Ti3Ru2Au [P4/mmm] was studied in r2SCAN, where its elastic stiffness constant C11 equals 341 GPa, its elastic stiffness constant C12 equals 106 GPa, its elastic stiffness constant C13 equals 161 GPa, its elastic stiffness constant C33 equals 231 GPa, its elastic stiffness constant C44 equals 77.9 GPa and its elastic stiffness constant C66 equals 64.4 GPa. Cd4B6O13 [I-43m] was studied in HSE06, where its calculated energy band gap equals 4.20 eV. Tl2Ba4Cu2HgO10 [I4/mmm] was studied in r2SCAN+U, where its largest local spin moment inside an integration sphere equals 0.56 μ_B. Within r2SCAN+rVV10, C13H16O [Cc] is found to have an n-type DOS effective mass of 4.6 m₀, a NC (300 K) of 2.5e+20 cm⁻³, an energy separation to the next conduction band of 0.00 eV, a hole effective mass mp* of 5.9 m₀, a hole density-of-states effective mass of 8.4 m₀ and an effective valence band density of states (300 K) of 6.1e+20 cm⁻³. Within r2SCAN, Rh4VTi5 [P4/mmm] is found to have a D(EF) of 0.93 per eV per atom. Zr4Hf3MgN8 [R-3m] was studied in r2SCAN, where its average volume of magnesium atoms by Bader partitioning equals 4.7 Å^3, its average volume of hafnium atoms by Bader partitioning equals 10.8 Å^3, its average volume of zirconium atoms by Bader partitioning equals 11.6 Å^3 and its average volume of nitrogen atoms by Bader partitioning equals 13.0 Å^3. Within r2SCAN, GaTiMn2 [P4/mmm] is found to have a mean interband ε″ (800–2500 nm) of 40. LuCm(PO4)2 [I-4m2] was studied in r2SCAN shifted to the HSE06 gap, where its E_onset (direct absorption, α = 1/μm) equals 7.40 eV, its calculated absorption threshold measured from the band-gap energy equals 0.37 eV, its E_onset (direct absorption, α = 10/μm) equals 7.56 eV, its absorption coefficient at 589 nm from direct transitions equals 0.00 per μm and its ideal solar conversion efficiency of a 0.5 micron thick PV cell without phonon-assisted absorption equals 0.0 %. Cu2AsO4Cl [P2_1/m] was studied in r2SCAN, where its K0 equals 71 GPa. Within r2SCAN, Au6AgMn [Amm2] is found to have a zz component of the Mn electric-field-gradient tensor in its principal axis system of 1.48 ×10²¹ V/m², a ηQ(Mn) of 0.64, a modulus of the manganese nuclear quadrupole coupling e²Qq/h of 11.8 MHz, a position of the highest-frequency peak in the manganese NQR spectrum of 3.32 MHz, a zz component of the Ag electric-field-gradient tensor in its principal axis system of 4.51 ×10²¹ V/m² and a ηQ(Ag) of 0.03. Within r2SCAN+rVV10, Ag2GeTe2S [Cmc2_1] is found to have a Pugh's ductility index (B/G) of 3.82, a longitudinal elastic wave velocity (vl) of 3.36 km s⁻¹, a shear wave velocity of 1.48 km s⁻¹, a Debye sound velocity vD of 1.67 km s⁻¹, a ΘD of 165 K and a κph,min of 0.39 W/(m·K). Within r2SCAN, NiSr2As2 [C2/m] is found to have a nearest-neighbour Ni–As distance of 2.31 Å and a nearest-neighbour Sr–As distance of 3.18 Å. In2FeLa6 [I4/mmm] was studied in r2SCAN, where its wavelength of the dip in reflectivity equals 400 nm and its R at the reflectance dip equals 49 %. RhBiO3 [C2/m] was studied in r2SCAN shifted to the HSE06 gap, where its calculated absorption threshold measured from the band-gap energy equals 0.69 eV, its E_onset (direct absorption, α = 10/μm) equals 2.37 eV, its absorption coefficient at 589 nm from direct transitions equals 0.00 per μm and its ideal solar conversion efficiency of a 0.5 micron thick PV cell without phonon-assisted absorption equals 10.8 %. Li4Ge3SiO10 [P1] was studied in r2SCAN, where its average electron effective mass equals 0.58 m₀. Sn3FeTe [Pm-3m] was studied in r2SCAN+rVV10, where its nearest-neighbour Fe–Sn distance equals 2.48 Å and its nearest-neighbour Sn–Te distance equals 3.50 Å. Within r2SCAN, Pd4Ba2Ge3Sb [P-4m2] is found to have a zz component of the Ba electric-field-gradient tensor in its principal axis system of -0.55 ×10²¹ V/m², a ηQ(Ba) of 0.75, a modulus of the barium nuclear quadrupole coupling e²Qq/h of 3.13 MHz, a position of the highest-frequency peak in the barium NQR spectrum of 1.70 MHz, a zz component of the Sb electric-field-gradient tensor in its principal axis system of -21.4 ×10²¹ V/m² and a ηQ(Sb) of 0.00. C12H11Br2HgN3O2 [P-1] was studied in r2SCAN+rVV10, where its number of 5d electrons per mercury atom in filled states equals 9.9, its normalized first moment of the occupied Hg 5d projected density of states about the VBM equals -6.62 eV, its number of 2p electrons per carbon atom in filled states equals 2.6, its normalized first moment of the occupied C 2p projected density of states about the VBM equals -5.39 eV, its number of 2p electrons per oxygen atom in filled states equals 4.4 and its normalized first moment of the occupied O 2p projected density of states about the VBM equals -4.00 eV. Within r2SCAN, Al2LaBa3O8 [P2/c] is found to have an energy offset ΔE to the next same-spin valence band of 0.00 eV. Within r2SCAN, Ga3Mg9Ca [C2/m] is found to have a ρλ along the worst axis of 17.7 ×10⁻¹⁶ Ω m². Within r2SCAN+U, VCdRbF6 [Imma] is found to have a calculated smallest direct gap of 1.89 eV. BaGaON [Pca21] was studied in r2SCAN, where its volume per atom equals 16.2 A^3/atom. CoFeMg2Ge2 [Ibam] was studied in r2SCAN, where its zz component of the Co electric-field-gradient tensor in its principal axis system equals 2.32 ×10²¹ V/m², its ηQ(Co) equals 0.74, its modulus of the cobalt nuclear quadrupole coupling e²Qq/h equals 23.5 MHz, its position of the highest-frequency peak in the cobalt NQR spectrum equals 4.75 MHz, its zz component of the Ge electric-field-gradient tensor in its principal axis system equals -2.41 ×10²¹ V/m² and its ηQ(Ge) equals 0.94. Within r2SCAN, SnZn4Ag5 [P4/mmm] is found to have an average volume of silver atoms by Bader partitioning of 18.3 Å^3, an average volume of zinc atoms by Bader partitioning of 13.3 Å^3 and an average volume of tin atoms by Bader partitioning of 23.7 Å^3.